DFT results

Within DFT-PBEsol, orthorhombic TaSb₂VO₁₀ (space group Amm2) is found to have a mass density of 4.739 g/cm3, a ⟨dNN⟩ of 1.840 Å, an a-axis lattice constant of 6.936 Å, a length of lattice vector b of 6.894 Å, a lattice parameter c of 9.314 Å and an average nearest-neighbor distance at the 5-coordinate Sb site of 1.935 Å.

Within PBE+D3(BJ), hexagonal CoNbS₄ (space group P6̄m2) is found to have a mass density of 4.528 g/cm3, a ⟨dNN⟩ of 2.353 Å, an a-axis lattice constant of 3.270 Å, a lattice parameter c of 11.09 Å and an average nearest-neighbor distance at the 6-coordinate Co site of 2.246 Å.

Within DFT (r2SCAN), tetragonal Cd₃SnTe₄ (space group I4/mmm) is found to have a mass density of 6.922 g/cm3, a ⟨dNN⟩ of 3.053 Å, an a-axis lattice constant of 6.152 Å and a lattice parameter c of 24.50 Å.

orthorhombic Ba₄BiSb (space group Cmcm) was studied in DFT-PBE, where its mass density equals 5.355 g/cm3, its ⟨dNN⟩ equals 3.607 Å, its a-axis lattice constant equals 7.547 Å, its length of lattice vector b equals 19.16 Å and its lattice parameter c equals 7.549 Å.

trigonal Ca₂PbH₆ (space group P3̄m1) was studied in DFT-PBE, where its mass density equals 3.859 g/cm3, its ⟨dNN⟩ equals 2.358 Å, its a-axis lattice constant equals 3.910 Å, its lattice parameter c equals 9.536 Å and its avg. 1NN shell distance (H site) equals 2.585 Å.

In experiments on Y2O3 (cubic, Ia-3), the density is 5.03 g/cm³ (theoretical density). Within DFT-PBEsol, A-type Y₂O₃ is found to have a mass density of 5.660 g/cm3, a ⟨dNN⟩ of 2.257 Å, an a-axis lattice constant of 3.637 Å, a lattice parameter c of 5.784 Å and an average nearest-neighbor distance at the 7-coordinate Y site of 2.356 Å.

Within rev-vdW-DF2, hexagonal WPI (space group P6̄m2) is found to have a mass density of 9.289 g/cm3, a ⟨dNN⟩ of 2.631 Å, an a-axis lattice constant of 3.375 Å, a lattice parameter c of 12.38 Å and an average nearest-neighbor distance at the 3-coordinate P site of 2.448 Å.

monoclinic In₄As₃Sb (space group Cm) was studied in DFT-PBEsol, where its mass density equals 5.614 g/cm3, its ⟨dNN⟩ equals 2.661 Å, its a-axis lattice constant equals 16.25 Å, its length of lattice vector b equals 4.377 Å, its lattice parameter c equals 7.572 Å and its angle β between the conventional lattice vectors a and c equals 117.7 °.

Within DFT-PBEsol, monoclinic InB₂N₂As (space group Cm) is found to have a mass density of 4.114 g/cm3, a ⟨dNN⟩ of 1.586 Å, an a-axis lattice constant of 15.73 Å, a length of lattice vector b of 3.088 Å, a lattice parameter c of 9.898 Å and an angle β between the conventional lattice vectors a and c of 126.5 °.

Within DFT-PBEsol, rhombohedral CdZnW₂O₆ (space group R3) is found to have a mass density of 9.114 g/cm3, a ⟨dNN⟩ of 2.024 Å, an a-axis lattice constant of 4.944 Å, a lattice parameter c of 16.57 Å and an average nearest-neighbor distance at the 6-coordinate W site of 2.031 Å.

Within PBE+D3(BJ), rhombohedral Zn₂SbBr (space group R3m) is found to have a mass density of 4.818 g/cm3, a ⟨dNN⟩ of 2.601 Å, an a-axis lattice constant of 4.403 Å, a lattice parameter c of 20.47 Å and an average nearest-neighbor distance at the 4-coordinate Sb site of 2.552 Å.

Within rev-vdW-DF2, WRe3O12 (space group Pmm2) is found to have a mass density of 7.762 g/cm3, a ⟨dNN⟩ of 1.821 Å, an a-axis lattice constant of 3.773 Å, a length of lattice vector b of 3.788 Å, a lattice parameter c of 13.99 Å and an average nearest-neighbor distance at the 5-coordinate Re site of 1.886 Å.

CSiGe2 (space group R3m) was studied in DFT-PBE, where its mass density equals 4.522 g/cm3, its ⟨dNN⟩ equals 2.126 Å, its a-axis lattice constant equals 3.610 Å, its lattice parameter c equals 18.10 Å and its average nearest-neighbor distance at the 4-coordinate C site equals 2.131 Å.

When PdBr2 (amorphous) is measured, the density is 5.173 g/cm³ (288 K). rhombohedral PdBr₂ (space group R3̄m) was studied in rev-vdW-DF2, where its mass density equals 6.201 g/cm3, its ⟨dNN⟩ equals 2.646 Å, its a-axis lattice constant equals 3.808 Å, its lattice parameter c equals 17.03 Å and its average nearest-neighbor distance at the 6-coordinate Pd site equals 2.646 Å.

Mn3ZnF8 (space group P-42m) was studied in DFT-PBEsol, where its mass density equals 4.598 g/cm3, its ⟨dNN⟩ equals 2.056 Å, its a-axis lattice constant equals 5.166 Å, its lattice parameter c equals 5.171 Å and its average nearest-neighbor distance at the 4-coordinate Zn site equals 1.943 Å.

MgCaZnO3 (space group P3m1) was studied in DFT-PBEsol, where its mass density equals 3.627 g/cm3, its ⟨dNN⟩ equals 2.006 Å, its a-axis lattice constant equals 3.364 Å, its lattice parameter c equals 8.305 Å and its average nearest-neighbor distance at the 4-coordinate Ca site equals 2.177 Å.

rhombohedral ScYAl₂O₆ (space group R3) was studied in DFT-PBEsol, where its mass density equals 4.757 g/cm3, its ⟨dNN⟩ equals 1.928 Å, its a-axis lattice constant equals 5.160 Å, its lattice parameter c equals 12.89 Å and its average nearest-neighbor distance at the 6-coordinate Y site equals 2.324 Å.

Within r²SCAN+D3(BJ), trigonal Mo₂SSe₂Te (space group P3m1) is found to have a mass density of 6.770 g/cm3, a ⟨dNN⟩ of 2.523 Å, an a-axis lattice constant of 3.322 Å, a lattice parameter c of 13.08 Å and an average nearest-neighbor distance at the 6-coordinate Mo site of 2.547 Å.

cubic CuAl₃ (space group Pm3̄m) was studied in DFT-PBEsol, where its mass density equals 4.060 g/cm3, its ⟨dNN⟩ equals 2.754 Å, its a-axis lattice constant equals 3.895 Å and its shortest Cu nearest-neighbor distance equals 2.754 Å.

Within DFT-PBEsol, monoclinic SnPbSi₂P₂As₂ (space group Cm) is found to have a mass density of 6.333 g/cm3, a ⟨dNN⟩ of 2.588 Å, an a-axis lattice constant of 6.437 Å, a length of lattice vector b of 3.733 Å, a lattice parameter c of 26.01 Å and an angle β between the conventional lattice vectors a and c of 94.73 °.

CsInCl3 (space group P63/mmc) was studied in DFT-PBE, where its mass density equals 3.423 g/cm3, its ⟨dNN⟩ equals 2.996 Å, its a-axis lattice constant equals 7.585 Å, its lattice parameter c equals 6.895 Å and its average nearest-neighbor distance at the 6-coordinate In site equals 2.797 Å.

As measured, Zr2CIn (P63/mmc) has a density of 7.1 g/cm³ (theoretical density from lattice parameters) and a = 3.34, c = 14.91 Å (MAX phase). Within DFT (r2SCAN), Zr₂CIn MAX phase is found to have a mass density of 6.971 g/cm3, a ⟨dNN⟩ of 2.523 Å, an a-axis lattice constant of 3.364 Å, a lattice parameter c of 15.04 Å and an average nearest-neighbor distance at the 12-coordinate In site of 3.273 Å.

Within DFT-PBE, tetragonal NaTiNb₂O₆ (space group P4/mmm) is found to have a mass density of 4.661 g/cm3, a ⟨dNN⟩ of 2.138 Å, an a-axis lattice constant of 3.986 Å, a lattice parameter c of 7.906 Å and an average nearest-neighbor distance at the 12-coordinate Ti site of 2.746 Å.

Experimentally, HfO2 (tetragonal, P42/nmc) has a density of 10.1 g/cm³. Within DFT-PBE, tetragonal HfO₂ is found to have a mass density of 10.28 g/cm3, a ⟨dNN⟩ of 2.074 Å, an a-axis lattice constant of 3.603 Å, a lattice parameter c of 5.241 Å and a shortest Hf nearest-neighbor distance of 2.074 Å.